Q: What does r2SCAN+rVV10 shifted to the HSE06 gap give for rhombohedral InGeSe (R-3m, No. 166)?
A: The static refractive index n(0) is 3.12, the high-frequency dielectric constant is 9.75, the n at 589 nm is 3.41, the static electronic birefringence is 0.168, the refractive-index anisotropy at 589 nm is 0.139 and the threshold energy for direct absorption of 1 per micrometer is 0.98 eV.

Task: estimate the HSE06 result for rhombohedral K3Ce3PaSe8 (R-3m, No. 166).
Answer: calculated bandgap energy 1.97 eV